Calculated properties

[r2SCAN+rVV10] triclinic C26H20B2Cl2N4O4 [P-1, #2]: nearest-neighbour H–O distance = 0.98 angstrom, nearest-neighbour C–H distance = 1.08 angstrom, nearest-neighbour C–N distance = 1.33 angstrom, nearest-neighbour B–O distance = 1.36 angstrom, NN C–C separation = 1.36 angstrom, nearest-neighbour C–Cl distance = 1.75 angstrom
[r2SCAN+U] K2CoCl2F4 [C2/m]: nearest-neighbour Co–F distance = 1.79 angstrom, nearest-neighbour Co–Cl distance = 2.25 angstrom, nearest-neighbour K–F distance = 2.78 angstrom